Hf2MnCo in P4/mmm, (102) surface; r²SCAN; work function: 4.19 eV
orthorhombic TiMnSi in Pnma, no. 62, (210)-oriented surface; r²SCAN; work function: 4.60 eV
NaIn3 in C2/m, (001) surface; r²SCAN; work function: 4.08 eV
hexagonal FeZnP₂ in P6₃/mmc, no. 194, (101̄2)-oriented surface; r²SCAN; work function: 4.71 eV